- Lu2NbO8Ta (P2): TPSS (remark: doubtful: it includes the strain energy of another functional's geometry) ΔEf -3.18 eV/atom
- GaAl3N4 (P-43m), -2% biaxial strain in the (001) plane: PBE mean atomic volume 10.7 Å³/atom
- In3GaAs4 (Amm2): PET-OMat-S (machine-learned potential) compression modulus 50 GPa
- Bi2MgO6Ti (R-3): PBEsol ΔEf -2.16 eV/atom
- Ag2CuNi3Sn2 (Pmm2), (001) biaxial strain, ε∥ = +3%, ε⊥ = 0: LDA density of states within about 0.2 eV of the Fermi energy 0.530 states/eV per atom, strain energy 23.66 meV atom⁻¹, average in-plane normal stress (+ tensile, − compressive) 8.207 GPa
- GeInSbSe4, two-dimensional (2D) nanosheet: PBE electron affinity χ 4.89 eV
- BiC2GaSc6 (P4/mmm), [001] axis strained uniaxially by +3%: PBEsol avg. transverse strain εT -0.404 %
- ordered Hf0.5Ti1.5N (Amm2), +1% equibiaxial strain in (010): PBEsol lattice constant a 3.096 angstrom, cell length b 6.913 angstrom, lattice constant c 7.282 angstrom, D_calc 7.461 g/cc, mean NN distance 2.096 angstrom, shortest bond length from N to its first coordination sphere 2.072 angstrom
- O6SnSr2Ti (Pmm2): MACE-MPA-0 (machine-learned potential) mean atomic volume 13.1 Å³/atom
- NiO2, sheet, -1.5% biaxial strain in its plane: WC E_vac − E_VBM 8.19 eV
- CaSb2Zn2 (P-3m1), at a pressure of 2 GPa: LDA (remark: doubtful) density of states within about 0.2 eV of the Fermi energy 0.051 states/eV per atom
- AlAsGaSb (R3m), -2% equibiaxial strain in (10-10): PET-MAD-S 1.6 (machine-learned potential) mean atomic volume 25.2 Å³/atom
- GeSi7VW3 (Imm2): PBEsol density of states within about 0.4 eV of the Fermi energy 0.254 states/eV per atom
- Nb2O8TaV (Cmm2), -1.5% equibiaxial strain in (001): r2SCAN mean atomic volume 11.4 Å³/atom
- Bi2SnTe4, two-dimensional (2D) nanosheet, with the lattice vectors of GeBi2Te4: HSE06@PBE electron affinity χ 3.80 eV
- silver chromium disulfide (R3m), +1% equibiaxial strain in (0001): HSEsol theoretical Eg 1.79 eV